DFT results

HSE06 on r2SCAN geometries gives a Zn atom (bonded to 4 O; 3.11 Å from the defect) at interstitial H (charge -1; as H on metal; nearest metals Ga at 1.6 Å, Zn at 3.0 Å, In at 3.0 Å, Zn at 3.1 Å and Ga at 3.2 Å) in amorphous InGaZnO4 (cooled at 270 K/ps) (remark: such values missed their lab check; a learned potential made the glass; usually not the lowest form at this charge; includes a lasting rearrangement of the glass) a ⁶⁷Zn NMR quadrupolar coupling parameter C_Q of 33.4 MHz. LAK on r2SCAN geometries predicts that a Zn atom (bonded to 4 O and 1 H; to 4 O without the defect; 1.84 Å from the defect) at interstitial H (charge -1; as H on metal; nearest metals Zn at 1.7 Å, Zn at 1.8 Å, In at 2.2 Å, Zn at 3.3 Å and Zn at 3.3 Å) in amorphous In-Zn oxide (In:Zn = 1:1) (remark: such values missed their lab check; a learned potential made the glass; usually not the lowest form at this charge; includes a lasting rearrangement of the glass; the sign means little, as η is near 1) has a ⁶⁷Zn NMR quadrupolar coupling parameter C_Q of 26.8 MHz. HSE06 on r2SCAN geometries gives a Zn atom (bonded to 4 O; 3.94 Å from the defect) at an O vacancy holding one H (charge -1; as H on metal; the missing O was bonded to 1 In and 3 Zn; nearest metals In at 1.4 Å, Zn at 1.8 Å, Zn at 2.1 Å, Zn at 2.7 Å and Zn at 3.3 Å) in amorphous indium zinc oxide with an atomic In:Zn ratio of 1:3 (remark: such values missed their lab check; a learned potential made the glass; it may ionize in a larger cell; metals trap two of the electrons, and in HSE06 such forms are almost never as stable as charge +1) a ⁶⁷Zn NMR quadrupolar coupling parameter C_Q of 16.6 MHz. r2SCAN predicts that a Zn atom (bonded to 5 O; 3.98 Å from the defect) at interstitial H (charge -1; as H on metal; nearest metals Zn at 1.7 Å, Ga at 1.7 Å, Zn at 2.9 Å, Zn at 3.0 Å and In at 3.3 Å) in amorphous In-Ga-Zn oxide (In:Ga:Zn = 1:1:2) (remark: such values missed their lab check; a learned potential made the glass; usually not the lowest form at this charge; includes a lasting rearrangement of the glass) has a ⁶⁷Zn NMR quadrupolar coupling parameter C_Q of 17.2 MHz and a quadrupolar asymmetry parameter η_Q of 0.79.